Calculated properties

LAK on r²SCAN geometries gives a Ga atom (bonded to 4 O; 2.45 Å from the defect) at an O vacancy holding two H (charge +2; as one H on metal and a hydroxyl; the missing O was bonded to 2 In and 1 Ga; nearest metals Ga at 1.7 Å, In at 2.0 Å, In at 2.4 Å, Ga at 3.3 Å and Zn at 3.8 Å) in reduced-density amorphous InGaZnO₄ (ρ = 4.75 g cm⁻³) (remark: such values missed their lab check; a learned potential made the glass) a ⁷¹Ga quadrupole coupling constant (C_Q) of 14.5 MHz.